First-principles data

Q: What does r2SCAN+rVV10 give for BaZrCl$_{6}$ [R$\bar{3}$, no. 148]?
A: The volume is 29.6 Å³/atom.

Task: estimate the DFT-r2SCAN result for Cu2P [Fm-3m].
Answer: volume 13.5 Å³/atom